Simulation summary

- PbLi2Rb3Cl9 (P-3m1): r2SCAN+SOC valence spin splitting 0.00 meV, valence spin splitting coefficient α 0.00 eV Å, conduction spin splitting 0.00 meV, conduction spin splitting coefficient α 0.00 eV Å
- BaZnF4 (Cmc21): r2SCAN+SOC valence spin splitting 0.00 meV, conduction spin splitting 0.00 meV
- Ta2Sr4O9 (P63/m): r2SCAN+SOC valence spin splitting 0.00 meV, valence spin splitting coefficient α 0.00 eV Å, conduction spin splitting 0.00 meV, conduction spin splitting coefficient α 0.00 eV Å
- calcium thioaluminate (Pnma): r2SCAN+SOC valence spin splitting 0.00 meV, valence spin splitting coefficient α 0.00 eV Å, conduction spin splitting 0.00 meV, conduction spin splitting coefficient α 0.00 eV Å